| formula | space group | case | method | remark | CBM effective mass [mₑ] |
|---|---|---|---|---|---|
| ordered Hf0.75Zr0.25Se2 | C2/m | - | r2SCAN+rVV10 | doubtful | 0.48 |
| ordered GaSe0.875S0.125 | P3m1 | pressurized to 1 GPa | PBE+D3(BJ) | - | 0.12 |